First-principles data

Within SevenNet-l3i5 (machine-learned potential), CoNiSi2 [Pmn21] ((100) biaxial strain, ε = +1.5%) (remark: doubtful: it relaxed to a cell whose proportions differ from the given one's by over 8%) is found to have an E_strain of 1.583 meV per atom and a mean in-plane normal stress in the tension-positive convention of 1.573 GPa.

Within DFT-PBE, LiOH [R3m] (-4.5% uniaxial strain along [0001]) is found to have an E_strain of 4.744 meV per atom and a uniaxial stress (+ tensile, − compressive) of -4.276 GPa.

ordered Sn0.125Si0.875C [P3m1] (+1.5% [0001]/[1-100] shear strain) was studied in GFN1-xTB (tight binding), where its E_strain equals 0.805 meV per atom and its shear stress component equals 1.493 GPa.

Within DFT (LDA), θ-CuGa2 ((001) biaxial strain, ε∥ = +4.5%, ε⊥ = 0) (remark: doubtful) is found to have an E_strain of 33.10 meV per atom.

Zn4S3O [Cm] ((010) biaxial strain, ε = -2.4%) was studied in PET-OMAD-S (machine-learned potential), where its E_strain equals 8.863 meV per atom and its mean in-plane normal stress in the tension-positive convention equals -3.335 GPa.

ordered In0.5Ga0.5AlO3 [R3] (under uniaxial strain of +3% in the [11-20] direction, other dimensions fixed) was studied in DFT-PBE, where its E_strain equals 9.413 meV per atom and its uniaxial stress (+ tensile, − compressive) equals 10.18 GPa.

HfSSe [P3m1] (-3.6% biaxial strain in the (0001) plane) was studied in PBE+D3(BJ), where its E_strain equals 32.55 meV per atom and its mean in-plane normal stress in the tension-positive convention equals -6.213 GPa.

Within MACE-MPA-0 (machine-learned potential), Y3Sc2GaN6 [P3m1] ((11-20) biaxial strain, ε∥ = +1.6%, ε⊥ = 0) is found to have an E_strain of 8.122 meV per atom and a mean in-plane normal stress in the tension-positive convention of 5.159 GPa.